HSE06 run on CuAu2BiSe4 [I-42m, tetragonal] (remark: doubtful: the cell and its end members may not have kept one structure) finished: energy of mixing from Cu3BiSe4 and Au3BiSe4 in the I-42m structure = 8.412 meV/atom